DFT-r2SCAN run on amorphous oxide of In and Zn in the atomic ratio 2:1, Zn atom (bonded to 4 O; 3.46 Å from the defect) at interstitial H (charge -1; as H on metal; nearest metals Zn at 1.7 Å, In at 1.9 Å, Zn at 2.8 Å, Zn at 3.0 Å and Zn at 3.4 Å) (remark: not checked against measurements; a learned potential made the glass; usually not the lowest form at this charge; includes a lasting rearrangement of the glass; without the cell's charged background, about 0.2 eV higher per unit of positive charge; with the core hole its sign may differ) finished: initial-state chemical shift of the Zn 1s binding energy from its mean in the defect-free film = 0.49 eV, Zn 1s binding energy shift in the initial-state approximation, relative to the same atom without the defect = -0.04 eV
DFT-r2SCAN run on amorphous InGaZnO_x (In/Ga/Zn molar ratio 4/1/1), Zn atom (with a share of the trapped electrons; neighbours O at 1.98, 2.04 and 2.05 Å; nearest metal Ga at 2.44 Å; 3.76 Å from the defect) at interstitial H (charge -1; as a hydroxyl; nearest metals Zn at 2.4 Å, In at 2.7 Å, In at 3.1 Å, Ga at 3.1 Å and Ga at 3.2 Å) (remark: not checked against measurements; a learned potential made the glass; it may ionize in a larger cell; metals trap two of the electrons, and in HSE06 such forms are almost never as stable as charge +1; includes a lasting rearrangement of the glass; without the cell's charged background, about 0.2 eV higher per unit of positive charge; with the core hole its sign may differ) finished: initial-state chemical shift of the Zn 1s binding energy from its mean in the defect-free film = 0.49 eV, Zn 1s binding energy shift in the initial-state approximation, relative to the same atom without the defect = 0.69 eV
DFT-r2SCAN run on amorphous oxide of In and Zn in the atomic ratio 1:3, Zn atom (bonded to 4 O; to 5 O without the defect; 2.14 Å from the defect) at an O vacancy holding one H (charge -1; as H on metal; the missing O was bonded to 1 In and 3 Zn; nearest metals Zn at 1.3 Å, In at 2.0 Å, Zn at 2.1 Å, Zn at 2.3 Å and Zn at 3.1 Å) (remark: not checked against measurements; a learned potential made the glass; it may ionize in a larger cell; metals trap two of the electrons, and in HSE06 such forms are almost never as stable as charge +1; without the cell's charged background, about 0.2 eV higher per unit of positive charge; with the core hole its sign may differ) finished: initial-state chemical shift of the Zn 1s binding energy from its mean in the defect-free film = 0.18 eV, Zn 1s binding energy shift in the initial-state approximation, relative to the same atom without the defect = 0.59 eV
DFT-r2SCAN run on amorphous InGaZnO_x (In/Ga/Zn molar ratio 5/1/6), Zn atom (bonded to 4 O; 2.74 Å from the defect) at interstitial H (charge -1; as H on metal; nearest metals In at 1.8 Å, Ga at 2.2 Å, Zn at 2.6 Å, Zn at 2.7 Å and Ga at 2.9 Å) (remark: not checked against measurements; a learned potential made the glass; usually not the lowest form at this charge; without the cell's charged background, about 0.2 eV higher per unit of positive charge; with the core hole its sign may differ) finished: initial-state chemical shift of the Zn 1s binding energy from its mean in the defect-free film = 0.24 eV, Zn 1s binding energy shift in the initial-state approximation, relative to the same atom without the defect = 0.05 eV
DFT-r2SCAN run on amorphous oxide of In and Zn in the atomic ratio 1:1, Zn atom (bonded to 4 O; 3.37 Å from the defect) at interstitial H (charge -1; as a hydroxyl; nearest metals Zn at 2.4 Å, Zn at 2.5 Å, Zn at 2.6 Å, Zn at 2.8 Å and In at 3.3 Å) (remark: not checked against measurements; a learned potential made the glass; it may ionize in a larger cell; metals trap two of the electrons, and in HSE06 such forms are almost never as stable as charge +1; without the cell's charged background, about 0.2 eV higher per unit of positive charge; with the core hole its sign may differ) finished: initial-state chemical shift of the Zn 1s binding energy from its mean in the defect-free film = 0.03 eV, Zn 1s binding energy shift in the initial-state approximation, relative to the same atom without the defect = -0.03 eV
DFT-r2SCAN run on amorphous oxide of Ga and Zn in the atomic ratio 1:5, Zn atom (bonded to 4 O; 3.94 Å from the defect) at an O vacancy (charge 0; the missing O was bonded to 1 Ga and 3 Zn; nearest metals Zn at 1.4 Å, Zn at 1.8 Å, Zn at 1.9 Å, Ga at 3.0 Å and Zn at 3.4 Å) (remark: not checked against measurements; a learned potential made the glass; includes a lasting rearrangement of the glass; with the core hole its sign may differ) finished: initial-state chemical shift of the Zn 1s binding energy from its mean in the defect-free film = 0.15 eV, Zn 1s binding energy shift in the initial-state approximation, relative to the same atom without the defect = -0.15 eV
DFT-r2SCAN run on amorphous oxide of Ga and Zn in the atomic ratio 1:2, Zn atom (bonded to 4 O; 3.49 Å from the defect) at an O vacancy (charge 0; the missing O was bonded to 1 Ga and 3 Zn; nearest metals Zn at 1.4 Å, Ga at 1.7 Å, Zn at 2.5 Å, Zn at 2.7 Å and Zn at 2.8 Å) (remark: not checked against measurements; a learned potential made the glass; with the core hole its sign may differ) finished: initial-state chemical shift of the Zn 1s binding energy from its mean in the defect-free film = 0.11 eV, Zn 1s binding energy shift in the initial-state approximation, relative to the same atom without the defect = -0.15 eV
DFT-r2SCAN run on amorphous InGaZnO_x (In/Ga/Zn molar ratio 2/1/3), Zn atom (bonded to 3 O; 3.69 Å from the defect) at an O vacancy (charge 0; the missing O was bonded to 3 In and 1 Zn; nearest metals In at 2.2 Å, In at 2.3 Å, Zn at 2.4 Å, Zn at 3.2 Å and Zn at 3.2 Å) (remark: not checked against measurements; a learned potential made the glass; it may ionize in a larger cell; includes a lasting rearrangement of the glass; with the core hole its sign may differ) finished: initial-state chemical shift of the Zn 1s binding energy from its mean in the defect-free film = 0.38 eV, Zn 1s binding energy shift in the initial-state approximation, relative to the same atom without the defect = -0.62 eV